Computed values

## wurtzite gallium monoarsenide, -1.6% strain applied along the [1-100] axis
Tersoff (force field) results
energy relative to the unstrained cell: 1.867 meV/atom
uniaxial stress, positive in tension: -1.657 GPa

## molybdic anhydride, two-dimensional crystal, +2% in-plane biaxial strain
WC results
energy relative to the unstrained cell: 7.494 meV/atom
mean in-plane stress, positive in tension: 3.103 N/m

## half-Heusler titanium cobalt antimonide, +2.4% strain applied along the [110] axis
DFT (r2SCAN) results
energy relative to the unstrained cell: 5.996 meV/atom
uniaxial stress, positive in tension: 4.776 GPa

## BiSbSeTe2, two-dimensional crystal, +4% in-plane biaxial strain
DFT-PBEsol results
energy relative to the unstrained cell: 22.24 meV/atom
mean in-plane stress, positive in tension: 2.792 N/m